polar Pca2₁ phase of HfO2 with 3.12 cat.% Mg and compensating vacancies on 1.56% of O sites, epitaxial constraint: polar phase (111), biaxial strain -2%, orientation of lowest energy for this phase, 1 SQS, Hf31MgO63
functional: r²SCAN+rVV10
mean Bader charge of Mg: 1.76 e
mean Bader charge of Hf: 2.72 e
mean Bader charge of O: -1.37 e

polar orthorhombic (Pca21) ZrO2 with Mg on 3.12% of the cation sites and compensating vacancies on 1.56% of the O sites, (111) film at +1% biaxial strain, one quasi-random Zr31MgO63 cell
functional: r²SCAN+rVV10
mean Bader charge of Mg: 1.77 e
mean Bader charge of Zr: 2.69 e
mean Bader charge of O: -1.35 e